Computed values

1. BaAgI3 (C2/m): r2SCAN+rVV10 mean Bader basin volume (Ag) 24.8 Å³, mean Bader basin volume (Ba) 29.1 Å³, mean Bader basin volume (I) 46.9 Å³
2. Rb2NaOBr (P4/mmm): r2SCAN+rVV10 mean Bader basin volume (Rb) 28.5 Å³, mean Bader basin volume (Na) 11.9 Å³, mean Bader basin volume (O) 23.2 Å³, mean Bader basin volume (Br) 46.0 Å³
3. Sc3Mg4In (Immm): r2SCAN mean Bader basin volume (Sc) 17.5 Å³, mean Bader basin volume (Mg) 21.7 Å³, mean Bader basin volume (In) 42.9 Å³
4. PtAu3 (I4/mmm): r2SCAN mean Bader basin volume (Pt) 17.2 Å³, mean Bader basin volume (Au) 16.8 Å³
5. C10H8MnO6 (C2/c): r2SCAN+rVV10 mean Bader basin volume (Mn) 10.2 Å³, mean Bader basin volume (H) 6.7 Å³, mean Bader basin volume (C) 8.9 Å³, mean Bader basin volume (O) 14.6 Å³
6. KSrCrF6 (P-31c): r2SCAN+U mean Bader basin volume (K) 20.2 Å³, mean Bader basin volume (Sr) 18.3 Å³, mean Bader basin volume (Cr) 7.5 Å³, mean Bader basin volume (F) 17.3 Å³
7. Ti6InSb2 (P-62m): r2SCAN mean Bader basin volume (Ti) 13.6 Å³, mean Bader basin volume (In) 27.8 Å³, mean Bader basin volume (Sb) 30.6 Å³
8. Na4ZnU3N8 (R-3m): r2SCAN mean Bader basin volume (Na) 8.8 Å³, mean Bader basin volume (Zn) 12.0 Å³, mean Bader basin volume (U) 15.5 Å³, mean Bader basin volume (N) 16.4 Å³
9. Rb2Mg5Tl3 (I4/mmm): r2SCAN mean Bader basin volume (Rb) 35.3 Å³, mean Bader basin volume (Mg) 11.3 Å³, mean Bader basin volume (Tl) 60.7 Å³
10. K2Ag2PuS4 (C2/m): r2SCAN mean Bader basin volume (K) 21.5 Å³, mean Bader basin volume (Ag) 19.1 Å³, mean Bader basin volume (Pu) 18.9 Å³, mean Bader basin volume (S) 29.7 Å³
11. Yb2CdSb2 (Cmc21): r2SCAN+rVV10 mean Bader basin volume (Yb) 18.5 Å³, mean Bader basin volume (Cd) 22.9 Å³, mean Bader basin volume (Sb) 39.4 Å³
12. CuAg2Au6 (C2/m): r2SCAN mean Bader basin volume (Cu) 11.6 Å³, mean Bader basin volume (Ag) 15.5 Å³, mean Bader basin volume (Au) 18.2 Å³
13. ordered Ba0.25Sr0.75Mg2 (P3m1): r2SCAN mean Bader basin volume (Ba) 33.8 Å³, mean Bader basin volume (Sr) 25.0 Å³, mean Bader basin volume (Mg) 34.5 Å³
14. copper sulfate (P21/m): r2SCAN+U+rVV10 mean Bader basin volume (Cu) 9.9 Å³, mean Bader basin volume (S) 3.6 Å³, mean Bader basin volume (O) 14.7 Å³
15. Ca6PtAg3 (P21/m): r2SCAN mean Bader basin volume (Ca) 18.2 Å³, mean Bader basin volume (Pt) 43.0 Å³, mean Bader basin volume (Ag) 46.9 Å³
16. MgSn (R-3m): r2SCAN mean Bader basin volume (Mg) 7.6 Å³, mean Bader basin volume (Sn) 40.4 Å³
17. In(SeH)Se (Pc): r2SCAN+rVV10 mean Bader basin volume (In) 20.8 Å³, mean Bader basin volume (H) 7.1 Å³, mean Bader basin volume (Se) 34.6 Å³
18. Ca3Ga2Al9 (Immm): r2SCAN mean Bader basin volume (Ca) 14.1 Å³, mean Bader basin volume (Ga) 24.6 Å³, mean Bader basin volume (Al) 21.2 Å³
19. Ti3Nb2Mo3 (Immm): r2SCAN mean Bader basin volume (Ti) 10.9 Å³, mean Bader basin volume (Nb) 17.8 Å³, mean Bader basin volume (Mo) 21.1 Å³
20. FrNiCoF6 (Imma): r2SCAN+U mean Bader basin volume (Fr) 39.7 Å³, mean Bader basin volume (Ni) 8.6 Å³, mean Bader basin volume (Co) 7.2 Å³, mean Bader basin volume (F) 13.7 Å³
21. MgRhIn2 (Cmcm): r2SCAN mean Bader basin volume (Mg) 7.2 Å³, mean Bader basin volume (Rh) 26.5 Å³, mean Bader basin volume (In) 23.2 Å³
22. C15H13NO5 (P1): r2SCAN+rVV10 mean Bader basin volume (C) 9.6 Å³, mean Bader basin volume (H) 6.0 Å³, mean Bader basin volume (O) 15.7 Å³, mean Bader basin volume (N) 7.1 Å³
23. Mg8AuZn2 (Immm): r2SCAN mean Bader basin volume (Mg) 7.9 Å³, mean Bader basin volume (Au) 55.7 Å³, mean Bader basin volume (Zn) 47.7 Å³
24. Cs6RaI8 (R-3): r2SCAN+rVV10 mean Bader basin volume (Cs) 40.5 Å³, mean Bader basin volume (Ra) 33.5 Å³, mean Bader basin volume (I) 59.1 Å³
25. Co5B2P (I4/mcm): r2SCAN mean Bader basin volume (Co) 9.3 Å³, mean Bader basin volume (B) 7.1 Å³, mean Bader basin volume (P) 12.6 Å³
26. YZrAg6 (Pmm2): r2SCAN mean Bader basin volume (Y) 15.0 Å³, mean Bader basin volume (Zr) 15.1 Å³, mean Bader basin volume (Ag) 20.5 Å³
27. Sc6Rh5Al (Immm): r2SCAN mean Bader basin volume (Sc) 10.4 Å³, mean Bader basin volume (Rh) 24.3 Å³, mean Bader basin volume (Al) 19.9 Å³
28. Sc5As2 (C2/c): r2SCAN mean Bader basin volume (Sc) 17.3 Å³, mean Bader basin volume (As) 31.7 Å³
29. C13H11N3O2 (P-1): r2SCAN+rVV10 mean Bader basin volume (C) 9.1 Å³, mean Bader basin volume (H) 5.7 Å³, mean Bader basin volume (O) 15.0 Å³, mean Bader basin volume (N) 17.8 Å³
30. K4Ac3PaSe8 (R-3m): r2SCAN+rVV10 mean Bader basin volume (K) 22.0 Å³, mean Bader basin volume (Ac) 26.2 Å³, mean Bader basin volume (Pa) 23.5 Å³, mean Bader basin volume (Se) 42.1 Å³
31. WRu2Ir (Ama2): r2SCAN mean Bader basin volume (W) 12.7 Å³, mean Bader basin volume (Ru) 14.0 Å³, mean Bader basin volume (Ir) 16.0 Å³
32. Gd2MgRhO6 (P21/c): r2SCAN mean Bader basin volume (Gd) 13.9 Å³, mean Bader basin volume (Mg) 4.4 Å³, mean Bader basin volume (Rh) 10.6 Å³, mean Bader basin volume (O) 12.2 Å³